Li2CuRhO4 [P2/m], Au substituting for Cu, 1 in 4
functional: DFT (PBEsol)
ΔE_sub: 1.53 eV

hexagonal C1 Mo2 Ta1 [P6_3/mmc], (11-20) facet, 7.5 Å thick layer
functional: HSE03
work function φ: 3.85 eV

tetragonal Ca1 Mg1 Sb1 [I4/mmm]
functional: DFT (r2SCAN)
DOS within ~0.2 eV of E_F: 0.209 states/eV per atom

hexagonal WN [P-6m2], Cr(W) defect, site fraction 1/18
functional: DFT (r2SCAN)
remark: doubtful: the cell may not be fully relaxed
net spin magnetisation per cell: 3.099 Bohr magnetons
maximum local spin moment: 2.794 Bohr magnetons

hexagonal Ag1 Au5 [P-6m2], Ga(Au) defect (site 3 of 3), with 2.22% gallium
functional: DFT (r2SCAN)
unit-cell parameter a: 2.892 Å
lattice constant c: 14.50 Å
average nearest-neighbor distance at the 12-coordinate dopant site: 2.886 Å
relative change in volume per atom: 0.042 %

Ag2BiSbO2S2 [Imma]
functional: vdW-DF2
remark: doubtful: it includes the strain energy of another functional's geometry
ΔE_f: -0.55 eV/atom

tetragonal Ag1 Au4 Mn1 [P4/mmm], (101) facet, 9.4 Å thick layer
functional: BEEF-vdW
remark: not the ground state
maximum local spin moment: 4.081 Bohr magnetons

rhombohedral B2 P1 Sb1 [R3m], (11-20) facet, 10.4 Å thick layer
functional: DFT (r2SCAN)
CBM depth below vacuum: 4.63 eV